First-principles data

Compound; Space group; Case; Theory; Remark; Result
WLi2O4; Fd-3m; (001) biaxial strain, ε = -2.4%; SevenNet-l3i5 (machine-learned potential); -; "strain-induced change in total energy 4.154 meV/atom; ⟨σ∥⟩ (tension positive) -2.530 GPa"
Zr2HfN3; I4/mmm; uniaxial strain ε = +0.8% along [001]; SevenNet-0 (machine-learned potential); -; "strain-induced change in total energy 0.854 meV/atom; stress along the uniaxial loading direction (positive for tension) 2.798 GPa"
2H-CaGe2; -; (0001) biaxial strain, ε = +1%; PET-MAD-S 1.6 (machine-learned potential); -; "strain-induced change in total energy 1.717 meV/atom; ⟨σ∥⟩ (tension positive) 1.167 GPa"
TiO2; P6222; -2% biaxial strain in the (10-10) plane; optB88-vdW; -; "strain-induced change in total energy 4.109 meV/atom; ⟨σ∥⟩ (tension positive) -1.612 GPa"
KCuH3; I4/mcm; +1.2% uniaxial strain along [110]; DFT-PBEsol; doubtful: the cells may differ in a second way, such as a distortion that only some of them made, so their differences needn't come from the stated change; "strain-induced change in total energy -0.319 meV/atom; stress along the uniaxial loading direction (positive for tension) -0.100 GPa"
Bi2Sb2Te3Se3; -; sheet, -0.8% biaxial strain in its plane; DFT-PBE; -; "strain-induced change in total energy 1.061 meV/atom; mean in-plane 2D stress (positive = tensile) -0.587 N/m"
ordered NiSi0.25Ge0.75; P21/m; (010) biaxial strain, ε = +1.6%; PET-OMat-S (machine-learned potential); -; "strain-induced change in total energy 1.747 meV/atom; ⟨σ∥⟩ (tension positive) 1.306 GPa"
ferroelectric CsH2PO4; -; (001) biaxial strain, ε = -2.4%; PBE+D3(BJ); -; "strain-induced change in total energy 3.505 meV/atom; ⟨σ∥⟩ (tension positive) -1.637 GPa"
SnSi5; C2/m; (100) biaxial strain, ε = +1.5%; GFN1-xTB (tight binding); -; "strain-induced change in total energy 4.831 meV/atom; ⟨σ∥⟩ (tension positive) 2.192 GPa"
ZrO2; P42/nmc; (001) biaxial strain, ε = +3.6%; DFT-PBEsol; -; "strain-induced change in total energy 47.18 meV/atom; ⟨σ∥⟩ (tension positive) 18.19 GPa"
ordered SnSe0.5Te0.5; P4/mmm; (100) biaxial strain, ε = +2.25%; DFT-r2SCAN; -; "strain-induced change in total energy 7.998 meV/atom; ⟨σ∥⟩ (tension positive) 1.844 GPa"
Nb2CN; Imma; -1% uniaxial strain along [100]; PET-OMat-S (machine-learned potential); -; "strain-induced change in total energy 1.917 meV/atom; stress along the uniaxial loading direction (positive for tension) -5.593 GPa"
Cd3ZnSe2Te2; P3m1; -1.5% uniaxial strain along [0001]; SevenNet-0 (machine-learned potential); -; "strain-induced change in total energy 0.978 meV/atom; stress along the uniaxial loading direction (positive for tension) -0.651 GPa"
Mo4S3Se4Te; Cm; -0.8% uniaxial strain along [010]; PET-MAD-S 1.6+D3(BJ) (machine-learned potential); -; "strain-induced change in total energy 0.634 meV/atom; stress along the uniaxial loading direction (positive for tension) -1.307 GPa"
ordered W0.5Mo0.5Se2; P-6m2; (0001) biaxial strain, ε = +1.2%; DFT (LDA); -; "strain-induced change in total energy 4.100 meV/atom; ⟨σ∥⟩ (tension positive) 2.722 GPa"
A15 Cr3Si; -; (110) biaxial strain, ε = -1%; PET-OMat-S (machine-learned potential); -; "strain-induced change in total energy 3.510 meV/atom; ⟨σ∥⟩ (tension positive) -4.997 GPa"